r2SCAN+rVV10 with HSE06 band edges predicts that the Al_{i} defect in orthorhombic Sb2Se3 (Pnma) (remark: a lower state may be missing; a further charge may be stable) has a highest stable charge of 3 e and a lowest stable charge of 1 e.
r2SCAN+rVV10 predicts that a shorted MIM capacitor with a wurtzite Al0.67Sc0.33N(0001) dielectric and Pt(111) electrodes (8 cation planes thick, ordered alloy with zigzag chains of the rarer cation, fcc Pt strained to fit the film, abrupt single-domain model, polarized from bottom to top, with one N vacancy in the outermost layer at the bottom interface, one per 55 Å², neutral cell, planes counted from the interface that the polarization points away from) (remark: not checked against measurements) has a defect-induced band shift relative to the Fermi level in cation plane 7 of -0.03 eV and a defect-induced band shift relative to the Fermi level in cation plane 8 of -0.02 eV.
r2SCAN+rVV10 predicts that a 4-atom Ni cluster on α-cristobalite SiO2(101) with 2.4 OSiMe3 and 2.4 OH per nm² (lowest flat-lying form) (remark: may include a change of the surface itself; an atom lies within the surface; the flat form isn't level) has a shortest Ni-Ni distance within the cluster of 2.23 Å, a shortest distance to a surface H atom of 1.75 Å, a net Bader charge on the cluster of 0.27 e, a net Hirshfeld spin moment on the cluster of 2.2 μB and an adhesion energy against the free cluster frozen in this shape (positive if bound) of 2.17 eV.
ωB97X-D3(BJ) predicts that the product complex of the gas-phase ligand exchange MoOCl3 + Al(C2H5)3 → MoO(C2H5)Cl2 + Al(C2H5)2Cl (doublet) has a Al-Cl distance (bond that the reaction forms) of 2.30 Å and a Al-Cl Mayer bond order (bond that the reaction forms) of 0.57.
LAK on r2SCAN geometries predicts that an O atom (bonded to 3 Ga; 3.85 Å from the defect) at interstitial H (charge -1; as a hydroxyl; nearest metals Ga at 2.4 Å, In at 2.6 Å, Ga at 2.6 Å, Ga at 2.9 Å and In at 3.2 Å) in amorphous In-Ga oxide (In:Ga = 1:5) (remark: such values missed their lab check; a learned potential made the glass; metals trap two of the electrons, and in HSE06 such forms are almost never as stable as charge +1; includes a lasting rearrangement of the glass) has a quadrupole coupling C_Q of ¹⁷O of 6.38 MHz.
PBEsol gives ZrN (Fm-3m) (stretched along [111], otherwise unconstrained) (remark: past the first instability in r2SCAN) a true tensile stress (at 35% tensile strain) of 89.2 GPa, a true tensile stress (at 37.5% tensile strain) of 91.4 GPa, a true tensile stress (at 40% tensile strain) of 92.7 GPa, a true tensile stress (at 42.5% tensile strain) of 93.3 GPa, a true tensile stress (at 45% tensile strain) of 92.5 GPa and a true tensile stress (at 47.5% tensile strain) of 90.8 GPa.
rev-vdW-DF2 gives adsorbed NbCl5 on the Si-terminated (10-12) surface of NbSi2 at a preadsorbed Si coverage of 13.7 atoms nm⁻² (surface cell area 1.53 nm²) (remark: a ligand has nearly left the adsorbed molecule; the layer has a lower arrangement that the search missed) a net Bader charge on the adsorbate of -0.68 e, a work function change on adsorption of 0.37 eV and a highest harmonic wavenumber of the adsorbate of 401 cm-1.
rev-vdW-DF2 predicts that the reaction Si2H6* → 2 SiH3* on Si-terminated CoSi2(111) precovered with 6.3 CH2CHCH2 per nm² (surface cell area 1.12 nm²) (remark: this method missed its lab check on clean surfaces' barriers; the surface itself rearranges; the layer rearranges into a higher form than its reference, and a lower one may exist; the search may have missed a lower arrangement of the layer; no saddle, and the path may rise further) has an energy of the proposed path's top above the separately adsorbed products of 1.95 eV.
optB88-vdW//rev-vdW-DF2 gives Al(CH3CH(CH2)CH3)Cp adsorbed on Al/Cu-terminated η2-CuAl(001) (axes b < c < a) (remark: the same calculation in rev-vdW-DF2 missed its lab check) a formation energy (against Al(s), CH4(g) and H2(g)) of 7.04 eV.
LAK on r2SCAN geometries gives a Ga atom (bonded to 4 O at 1.80 to 1.92 Å) in amorphous indium gallium zinc oxide with an atomic ratio of In:Ga:Zn = 1:2:1 (pristine, quenched model 7) (remark: such values missed their lab check; a learned potential made the glass; the sign means little, as η is near 1) a quadrupole coupling C_Q of ⁷¹Ga of -18.4 MHz.
HSE06 predicts that Fe_In near the a-HfO2/a-In2O3 interface (3.0 Å into the a-In2O3 from interface 1) (remark: one site in one model; a metastable level; the glass itself may hold the carrier) has a transition level above valence band of amorphous In2O3 (+1/0) of 1.30 eV.
HSE06 at r2SCAN's lattice predicts that Ga on Sn's site next to interstitial H in rutile SnO2 (P42/mnm) (charge 0, Cs symmetry, local vibrational mode: the 2nd highest of 4, a bend or wag of H across its bond to O) has a harmonic wavenumber of 1057 cm-1.
r2SCAN+rVV10 gives Os/Mo(110) (single adatom) (remark: this method missed its lab check on barriers) a hopping diffusion barrier in the easiest direction of 0.848 eV.
optB88-vdW//rev-vdW-DF2 predicts that the elementary step CHNH* → CNH* + H* at the Si/Ti-terminated (0001) surface of Ti5Si3 (remark: not checked against measurements; the program warned about an electronic state; an adsorbed atom has sunk below the surface) has a reaction energy (each species adsorbed separately) of -0.82 eV.
PBEsol ΔSCF on r2SCAN+rVV10 geometries predicts that a C atom (in CHO; bonded to H and O, and to N of the surface) of reacted HCOOH (split into OH (on Si) and CHO (on N and Si)) on pristine β-Si3N4(0001) (0.67 nm⁻² coverage) (remark: its lab check passed, but had no case like this; the surface is metastable, as it has a lower form; other products may be lower; less sure, as electrons probably drifted into a level that the hole pulls down) has a core-level C 1s binding energy (from the vacuum level of the adsorbate-free surface, calibrated to one measured line) of 293.42 eV.
harmonic transition-state theory on rev-vdW-DF2 predicts that SiH2OCH(CH3)2* → SiHOCH(CH3)2* + H* on the Si/Ti-terminated C54-TiSi2(131) surface (lattice parameters a < b < c) (remark: this method missed its lab check on barriers) has a log10 of the forward rate constant in s⁻¹ (200 °C) of 6.5, a log10 of the forward rate constant in s⁻¹ (300 °C) of 7.8, a log10 of the forward rate constant in s⁻¹ (400 °C) of 8.7 and a log10 of the backward rate constant in s⁻¹ (300 °C, per site at unit coverages) of 7.9.
RPBE on r2SCAN geometries predicts that Sb diffusing by the vacancy mechanism in NbAl3 (I4/mmm) (occupying the Al lattice site, associated with a missing Al atom) (remark: the same calculation in r2SCAN missed its lab check) has an activation energy of diffusion at a fixed vacancy concentration of 0.32 eV.
transition-state theory on r2SCAN+rVV10 predicts that the ligand transfer F* + AlCl(CH3)2 → Cl* + AlF(CH3)2, which hands Cl to a top Zr atom (originally bonded to 5 F and 3 O; already with 2 Cl in place of as many F) on fluorinated monoclinic ZrO2(-111), with 18.0 F per nm² (1.33 nm² cell) (remark: this method missed its lab check on barriers; the products lie above the transition state; the starting surface has a lower form; the surface is metastable, as it has a lower form) has a log10 of the rate of crossing the barrier in s⁻¹ (from the gas at 1 Torr, per free site, 350 °C) of 3.9, a log10 of the rate constant of crossing the barrier in s⁻¹ (from the adsorbed state, 150 °C) of 2.6, a log10 of the rate constant of crossing the barrier in s⁻¹ (from the adsorbed state, 250 °C) of 4.4 and a log10 of the rate constant of crossing the barrier in s⁻¹ (from the adsorbed state, 350 °C) of 5.6.
r2SCAN gives PbSe(110) (Fm-3m) (step-cut slab, t = 17.5 Å, 2D cell 6.18 × 8.74 Å, Se atom nearest the vacuum) a Bader charge of -0.92 e and a shortest Se-Pb distance of 2.862 Å.
r2SCAN predicts that an O atom (bonded to 2 In and 2 Zn; to 2 In and 3 Zn without the defect; 3.14 Å from the defect) at an O vacancy (charge 0; the missing O was bonded to 2 In and 2 Zn; nearest metals Zn at 2.1 Å, Zn at 2.2 Å, In at 2.3 Å, In at 2.6 Å and Zn at 3.3 Å) in amorphous In-Zn-O with In:Zn = 1:2 (remark: not checked against measurements; a learned potential made the glass; with the core hole its sign may differ) has an initial-state O 1s binding-energy shift (relative to its element's mean in the defect-free film) of -0.43 eV and an initial-state O 1s binding-energy shift (relative to the same atom without the defect) of 0.18 eV.
r2SCAN on r2SCAN+rVV10 geometries predicts that a Mo atom (in F6Mo; bonded to 6 F, and to Ge of the surface) of reacted MoF6 (split into F5Mo (on Ge) and F (on Si)) on Si0.5Ge0.5(100) passivated with OH on the Si end and H on the Ge end of every dimer, switching sides from one dimer to the next in the row (0.82 nm⁻² coverage) (remark: one random arrangement of the alloy; other products may be lower; less sure, as electrons probably drifted into a level that the hole pulls down) has a Bader charge of Mo (with the core hole, counting its charge) of 2.24 e and an adsorbate's gain of Bader electrons with the core hole (which overstates the charge transfer) of 0.99.
LC-ωPBE-D3(BJ)/SMD//B3LYP-D4 gives Si–N bond cleavage in the silicon nitride cluster model Si(NH2)3-NHSiH3 by HF with H3PO4 in aqueous solution (associative route in 1 M pre-associated etchant with 3 extra explicit solvent waters) (remark: this method missed its lab check) a Gibbs energy of the third transition state relative to the separated reactants (Si-O forms and H transfer, 25 °C) of -50.5 kJ/mol, a Gibbs energy of the third intermediate relative to the separated reactants (adduct, 25 °C) of -134.6 kJ/mol and a Gibbs energy of the fourth transition state relative to the separated reactants (H transfer, 25 °C) of -124.0 kJ/mol.
rev-vdW-DF2 predicts that the reaction AlH3(N(CH3)3)* → AlH3* + N(CH3)3* on Ru(0001) precovered with 13.8 Al per nm² (1.02 nm² cell) (remark: this method missed its lab check on clean surfaces' barriers; the surface itself rearranges; no saddle, as the path falls straight to the products) has an energy of the proposed path's top relative to the gas-phase reactant of -0.82 eV.
TASK gives Si on Hf's site near the interface of monoclinic HfO2(001) on amorphous SiO2 (5.8 Å into the monoclinic HfO2 from interface 1, at a site bonded to 7 O) (remark: one site in one model; a metastable level in HSE06; its depth differs with its charge; the same calculation in HSE06 missed its lab check) a transition level above valence band of monoclinic HfO2 (+1/0) of 0.25 eV.